Within r2SCAN+rVV10//rev-vdW-DF2, the reaction (Cp)* → cyclo[CCHCHCHCH]* + H* on Si-terminated IrSi(011) (axes b < a < c) (remark: the same calculation in rev-vdW-DF2 missed its lab check) is found to have an activation energy from the adsorbed reactant of 1.14 eV. Within RPBE//rev-vdW-DF2, the reaction Mo(NH)Br* → Mo(HBr)N* on Mo/N-terminated β-Mo2N(001) (remark: a lower path, on which other bonds change too, may exist; only an estimate, as no saddle converged) is found to have an activation energy from the adsorbed reactant of 2.41 eV. MoO(OH)* → MoO2* + H* on Mo(321) was studied in r2SCAN+rVV10//rev-vdW-DF2 (remark: the same calculation in rev-vdW-DF2 missed its lab check), where its activation energy from the adsorbed reactant equals 0.42 eV. Within r2SCAN+rVV10//rev-vdW-DF2, the formation of acac* and O* from CH3C(O)2CHC(CH3)O* on the (10-15) surface of Ru (acac: acetylacetonate) (remark: the same calculation in rev-vdW-DF2 missed its lab check) is found to have an activation energy from the adsorbed reactant of 0.73 eV. Within optB88-vdW//rev-vdW-DF2, the reaction Al(N(CH3)2)2(acac)* → Al(N(CH3)2)2* + acac* on Al-terminated θ-CuAl2(001) (acac: acetylacetonate) (remark: the same calculation in rev-vdW-DF2 missed its lab check; the surface itself rearranges; DFT didn't follow the whole path) is found to have an activation energy from the adsorbed reactant of 1.21 eV and a transition-state energy relative to the gas-phase reactant of -1.71 eV. CH3O* → CH3* + O* on Rh(211) was studied in r2SCAN+rVV10//rev-vdW-DF2 (remark: the same calculation in rev-vdW-DF2 missed its lab check; the slab's lower magnetic state isn't used), where its activation energy from the adsorbed reactant equals 1.56 eV. Within r2SCAN+rVV10//rev-vdW-DF2, the breakdown of the cyclopentadienyl complex Al(N(CH3)2)2(Cp) into Al(N(CH3)2)(Cp) and N(CH3)2 (all adsorbed) on the aluminum/nickel-terminated (110) face of NiAl (remark: the same calculation in rev-vdW-DF2 missed its lab check) is found to have an activation energy from the adsorbed reactant of 0.72 eV and a transition-state energy relative to the gas-phase reactant of -1.96 eV. the reaction Al(EtCp)(CH3)* → Al(EtCp)* + CH3* on Al-terminated RuAl(100) was studied in optB88-vdW//rev-vdW-DF2 (remark: the same calculation in rev-vdW-DF2 missed its lab check), where its activation energy from the adsorbed reactant equals 1.29 eV. Within optB88-vdW//rev-vdW-DF2, IrF6* → IrF5* + F* on Ir(111) precovered with 7.8 Si/nm² (supercell area of 1.03 nm²) (remark: the same calculation in rev-vdW-DF2 missed its lab check on clean surfaces' barriers; the surface itself rearranges; an adsorbed state may be short-lived; it may split as it lands; further bonds break past the saddle; the top lies below the separated reactants or products) is found to have an activation energy from the adsorbed reactant of -0.01 eV. H loss from Ta(NH2)Cl* to give Ta(NH)Cl* and H* on the N-terminated (10-11) facet of epsilon-TaN was studied in rev-vdW-DF2 (remark: this method missed its lab check), where its activation energy from the adsorbed reactant equals 0.86 eV. the reaction SiHCH2CHCH2(a) → SiCH2CHCH2(a) + H(a) on δ-Ni2Si(100), Ni termination, b < a < c axis convention was studied in rev-vdW-DF2 (remark: this method missed its lab check), where its activation energy from the adsorbed reactant equals 0.29 eV. Within r2SCAN+rVV10//rev-vdW-DF2, CHCHCHCHC(a) → CHCHCHCH(a) + C(a) on the Si-terminated (111) face of the C54 polymorph of TiSi2 (remark: the same calculation in rev-vdW-DF2 missed its lab check; the surface itself rearranges) is found to have an activation energy from the adsorbed reactant of 1.01 eV.